First-principles data

## wurtzite aluminum nitride, pair made of germanium substituting for aluminum and silicon substituting for aluminum (Ge_Al–Si_Al), charge +1, spin 1/2, about Cs symmetry, nucleus: Al with 4 N at 1.88 to 1.90 Å, 3.16 Å from the atom with the most spin, mean of 2 alike
hybrid DFT (HSE06) results
remark: this charge is never the stable one; the isotropic part lacks core polarization
smallest-magnitude principal value of the ²⁷Al hyperfine tensor: 11.5 MHz
²⁷Al principal hyperfine constant Aii (middle in magnitude): 11.8 MHz
²⁷Al principal hyperfine constant Aii (largest in magnitude): 13.9 MHz

## alpha-aluminium oxide (R-3c), interstitial ruthenium (Ru_i), charge +3, spin 1/2, about C1 symmetry, nucleus: Al with 6 O at 1.85 to 1.92 Å and 1 Ru at 2.26 Å, part of the defect, 2.26 Å from the atom with the most spin
hybrid DFT (HSE06) results
remark: the isotropic part lacks core polarization
smallest-magnitude principal value of the ²⁷Al hyperfine tensor: -5.60 MHz
²⁷Al principal hyperfine constant Aii (middle in magnitude): -8.49 MHz
²⁷Al principal hyperfine constant Aii (largest in magnitude): -8.51 MHz